formula	system	functional	remark	elastic stiffness C11 [GPa]	elastic stiffness C22 [GPa]	elastic stiffness C33 [GPa]	elastic stiffness C23 [GPa]	elastic stiffness C13 [GPa]	elastic stiffness C12 [GPa]
polar orthorhombic (Pca21) HfO2 with Si on 6.25% of the cation sites	(001) film at +1% biaxial strain, one quasi-random Hf30Si2O64 cell, single domain, axis 1 the long one and 3 along the polarization as counted from fluorite	r2SCAN+rVV10	not checked against measurements; the polar phase is strongly distorted	246	387	385	140	79	101